| Formula | System | Method | Remark | Result |
|---|---|---|---|---|
| surface reaction SiOC(CH₃)(CHC(CH₃)(O))(ads) → acac(ads) + Si(ads) on Rh(211) | acac: acetylacetonate | rev-vdW-DF2 | not checked against measurements | reaction energy relative to isolated adsorbed species, without coadsorbate interactions 0.32 eV |
| the reaction SiBr4* → SiBr3* + Br* on Si-terminated tetragonal MoSi2(112) | - | rev-vdW-DF2 | not checked against measurements | reaction energy relative to isolated adsorbed species, without coadsorbate interactions -1.61 eV |
| β-Si₃N₄(0001) slab capped with 6.0 NH₂/nm² and 6.0 NH/nm² | etch step (*N)2SnF2 + HCl(g) → (*N)SnClF2 + *NH (HCl breaking the Sn-N back bond; once the site has reacted with 1 HF; Sn in place of the reacting Si atom; the site also has a dative bond to *NH2), periodic slab with a lateral area of 1.50 nm² | RPBE//r2SCAN+rVV10 | not checked against measurements; other bonds change too | energy of reaction from isolated reactants to product at the most favorable site sampled -1.00 eV |
| SiH₃SiH₂SiH₂(ads) → SiH₃SiH₂(ads) + SiH₂(ads) on IrSi(011) with Si termination, axes b < a < c | - | r2SCAN+rVV10//rev-vdW-DF2 | not checked against measurements; an adsorbate has partly split | reaction energy relative to isolated adsorbed species, without coadsorbate interactions -1.41 eV |
| H₂* dissociation to 2 H* on Ru(0001) pre-covered with 7.9 O atoms/nm² | simulation cell of 1.02 nm² in the surface plane | optB88-vdW//rev-vdW-DF2 | not checked against measurements | reaction energy relative to isolated adsorbed species, without coadsorbate interactions 0.00 eV |
| monoclinic ZrO₂(1̄11), hydroxylated (4.5 bridging OH per nm²) | reaction C6H11O* + H2 → C6H12O + H* at a full inhibitor layer of 3-hexyne (bound by hexyne + H* → C6H11*; 3.0 per nm²), lateral cell area: 1.33 nm² | rev-vdW-DF2//r2SCAN+rVV10 | r2SCAN+rVV10 missed its lab check on layers' densities and losses | reaction energy before product desorption, relative to the separated reactants 1.13 eV; energy of the separated products relative to the separated reactants 1.92 eV; energy of desorption of the volatile product 0.79 eV |
| amorphous TiO₂ surface bearing 4.1 OH groups per nm² | reaction [C2H5O]* + MoO2Cl2 → Cl* + [C2H5O]MoO2Cl at a full inhibitor layer of ethanol (bound by EtOH + OH* → C2H5O* + H2O; 4.1 per nm²), less one molecule per cell,, lateral cell area: 1.46 nm² | rev-vdW-DF2//r2SCAN+rVV10 | not checked against measurements; one patch of a glass that a learned potential made | energy of the separated products relative to the separated reactants 0.02 eV |
| Al(CH₃)₂Cl* → Al(CH₃)Cl* + CH₃* on Al/Sc-terminated Al₃Sc(111) | - | optB88-vdW//rev-vdW-DF2 | this method puts whole depositions too far uphill | reaction energy relative to isolated adsorbed species, without coadsorbate interactions -0.08 eV |
| surface dissociation step CH₃N(CH₃)CH₂C* + * → CH₃N(CH₃)CHC* + H* on Al/Ni-terminated NiAl(110) | - | rev-vdW-DF2 | not checked against measurements | reaction energy relative to isolated adsorbed species, without coadsorbate interactions 0.02 eV |
| the reaction PH* → H* + P* on Co/Si-terminated CoSi(100) | - | r2SCAN+rVV10//rev-vdW-DF2 | not checked against measurements; the slab's lower magnetic state isn't used | reaction energy relative to isolated adsorbed species, without coadsorbate interactions -0.07 eV |
| cleavage of iodine from surface-bound SiI₂CH₂CHCH₂, with SiICH₂CHCH₂ and I both staying adsorbed, on NiSi₂(111) terminated by silicon | - | RPBE//rev-vdW-DF2 | not checked against measurements | reaction energy relative to isolated adsorbed species, without coadsorbate interactions -0.37 eV |
| formation of CHCCHCC* and H* from adsorbed CH₂CCHCC on (010)-oriented ScSi with Sc/Si surface termination (Miller indices for c < a < b) | - | optB88-vdW//rev-vdW-DF2 | not checked against measurements | reaction energy relative to isolated adsorbed species, without coadsorbate interactions 0.11 eV |
| clean Cu(111) surface | reaction [C4H8S]H* + RuO4 → [C4H8S]ORuO2(OH)* at a full inhibitor layer of butanethiol (bound by BuSH → C4H9S* + ½ H2; 6.1 per nm²), lateral cell area: 1.48 nm² | optB88-vdW//r2SCAN+rVV10 | not checked against measurements | reaction energy before product desorption, relative to the separated reactants -1.06 eV |
| Ti(NH₃)I₂* → TiI₂* + NH₃* on N/Ti-terminated TiN(100) | - | rev-vdW-DF2 | this method puts whole depositions too far uphill | reaction energy relative to isolated adsorbed species, without coadsorbate interactions 0.06 eV |
| Nb(110) with 0.8×10¹⁴ Br/cm² on its terrace | etch step *NbBr + *Br → NbBr2(g) (the Nb is an adatom, and takes Br from the terrace), lateral cell area of 1.23 nm² | RPBE//r2SCAN+rVV10 | not checked against measurements; its electronic state is in doubt | ΔE_rxn before desorption of the products 0.02 eV |
| the reaction cyclo[CH(SiI)CHCHCHCH]* → (Cp)* + SiI* on Ru/Si-terminated CsCl-type RuSi(110) | - | r2SCAN+rVV10//rev-vdW-DF2 | not checked against measurements | reaction energy relative to isolated adsorbed species, without coadsorbate interactions 0.48 eV |
| reaction TiF* + H* → Ti* + HF* on Al-terminated Al₃Ti(110) | - | rev-vdW-DF2 | this method puts whole depositions too far uphill | reaction energy relative to isolated adsorbed species, without coadsorbate interactions 2.24 eV |
| CH₃CHCH(a) → CH₃CCH(a) + H(a) on the Ir(111) facet | - | rev-vdW-DF2 | not checked against measurements | reaction energy relative to isolated adsorbed species, without coadsorbate interactions -0.45 eV |
| surface reaction Ta(CH₃)I₄* + H* → TaI₄* + CH₄* on the Al-terminated Al₃Ta(110) surface | - | rev-vdW-DF2 | this method puts whole depositions too far uphill | reaction energy relative to isolated adsorbed species, without coadsorbate interactions -1.55 eV |
| CHOH* → CH* + OH* on Al/Co-terminated CoAl(110) | - | RPBE//rev-vdW-DF2 | not checked against measurements | reaction energy relative to isolated adsorbed species, without coadsorbate interactions -1.05 eV |
| reaction CH₃CH₂C(C)O* + O* → CH₃CHC(C)O* + OH* on the Mo(321) surface | - | RPBE//rev-vdW-DF2 | not checked against measurements | reaction energy relative to isolated adsorbed species, without coadsorbate interactions 0.70 eV |
| Ta(110) with 3.3 Cl per nm² on its terrace | etch step *TaO + *Cl → TaOCl(g) (the Ta is an adatom, and takes Cl from the terrace), 1.23 nm² cell | r2SCAN+rVV10 | not checked against measurements; the open-shell product is less sure | E_rxn to the isolated products 6.10 eV; E_des(product) 5.78 eV; desorption energy of the gaseous product from its lowest adsorbed form found 6.21 eV |
| reaction Zr(Cp)* → Zr(cyclo[CCHCHCHCH])* + H* on Si-terminated ZrSi2(021) (axes c < a < b) | - | optB88-vdW//rev-vdW-DF2 | this method puts whole depositions too far uphill | reaction energy relative to isolated adsorbed species, without coadsorbate interactions 0.43 eV |
| clean W(110) surface | reaction [S]* + Mo(NtBu)2(NMe2)2 → NMe2* + [S]Mo(NtBu)2(NMe2)* (Mo(NtBu)2(NMe2)2 = bis(tert-butylimido)bis(dimethylamido)molybdenum) at a full inhibitor layer of butanethiol (bound by BuSH → C4H9* + S* + ½ H2; 2.7 per nm²), lateral cell area: 1.48 nm² | optB88-vdW//r2SCAN+rVV10 | not checked against measurements | reaction energy before product desorption, relative to the separated reactants 0.10 eV |
| hydrogenated amorphous silicon, with 10% H (modelled as H12Si108) | reaction Si-H + H2O → Si-OH + H2 of one molecule with one Si-H bond, mean over 3 typical bonds | r2SCAN on r2SCAN+rVV10 geometries | the same calculation in r2SCAN+rVV10 missed its lab check on reaction energies; a learned potential made the glass; some cells of the glass have a lower form | energy change on reaction (starting from the free gas and the empty glass, by-product lost to the gas phase, negative if energetically favoured) -0.50 eV |
| F–Si bond cleavage in SiF* to form F* and Si* on Ni-terminated δ-Ni₂Si(100) (axis convention b < a < c) | - | RPBE//rev-vdW-DF2 | not checked against measurements; the surface itself rearranges | reaction energy relative to isolated adsorbed species, without coadsorbate interactions 0.59 eV |
| SiCl₃CH₃* → CH₃* + SiCl₃* on Ni/Si-terminated NiSi(111) | - | RPBE//rev-vdW-DF2 | not checked against measurements | reaction energy relative to isolated adsorbed species, without coadsorbate interactions -0.93 eV |
| amorphous SiO₂ surface bearing 4.1 OH groups per nm² | reaction Ru(tmm)(CO)3 → Ru(tmm)(CO)2* + CO (Ru(tmm)(CO)3 = tricarbonyl(trimethylenemethane)ruthenium) at a full inhibitor layer of trimethoxy(propyl)silane (bound by Si(nPr)(OMe)3 + H* → SiC5H13O2* + CH4O; 2.8 per nm²), less one molecule per cell,, lateral cell area: 1.45 nm² | rev-vdW-DF2//r2SCAN+rVV10 | not checked against measurements; one patch of a glass that a learned potential made; the separated products may be too high; the slab has a lower form | energy of the separated products relative to the separated reactants 0.84 eV |
| the reaction TiCl4* + Si* → TiCl3* + SiCl* on Si-terminated C49-TiSi2(021) (axes a < c < b) | - | RPBE//rev-vdW-DF2 | this method puts whole depositions too far uphill; the surface itself rearranges | reaction energy relative to isolated adsorbed species, without coadsorbate interactions -0.39 eV |
| the reaction SiH2N(CH3)2* → SiHN(CH3)2* + H* on Si-terminated CoSi2(111) | - | RPBE//rev-vdW-DF2 | not checked against measurements | reaction energy relative to isolated adsorbed species, without coadsorbate interactions 0.03 eV |
| the reaction SiBr3N(CH3)2* → SiBr2N(CH3)2* + Br* on Si-terminated tetragonal WSi2(112) | - | RPBE//rev-vdW-DF2 | not checked against measurements | reaction energy relative to isolated adsorbed species, without coadsorbate interactions -1.50 eV |
| reaction Al(N(CH3)2)* + H* → Al* + HN(CH3)2* on Al-terminated RuAl(100) | - | RPBE//rev-vdW-DF2 | this method puts whole depositions too far uphill | reaction energy relative to isolated adsorbed species, without coadsorbate interactions 0.37 eV |